Calculated properties

alpha-tungsten(VI) oxide (P4/nmm) (-1.5% (001) biaxial strain) was studied in PBEsol, where its length of lattice vector a equals 5.257 Å, its c lattice constant equals 3.970 Å, its crystal density equals 7.016 g/cm^3, its ⟨d_NN⟩ equals 1.821 Å, its distance from oxygen to the closest atom in its first coordination shell equals 1.760 Å and its longest O bond length in the first coordination shell equals 1.882 Å. In the lab, unstrained WO3 (monoclinic, P21/c) shows a density of 7.2 g/cm³. In the lab, unstrained WO3 (α (tetragonal), P4/nmm) shows a = 5.25, c = 3.915 Å (phase stable 720 to 900 C).
Cs2I6LiSb (Fm-3m) (at a pressure of 1.5 GPa) was studied in PBEsol, where its V/N equals 38.0 Å^3/atom.
FeNiPt2 (P4/mmm) was studied in PBE, where its magnetic moment per atom equals 1.19 Bohr magnetons per atom.
Within r2SCAN, an isolated sheet of B2NP (isotropic in-plane strain of +1.5%) is found to have an ionization potential of 5.22 eV.
Within PBE, AlMo (Cmmm) is found to have a bulk modulus B of 177 GPa.
Au2Bi4SmY (P4mm) was studied in MACE-MPA-0 (machine-learned potential), where its V/N equals 27.1 Å^3/atom.
Within LAK, an isolated sheet of PbSe2Sn (remark: doubtful: it relaxed to a cell whose proportions differ from the given one's by over 8%) is found to have an E_vac − E_CBM of 2.53 eV.
Within PBEsol, Ge4Ir5Ni3 (Pmm2) (at a pressure of 4 GPa) is found to have a V/N of 13.2 Å^3/atom.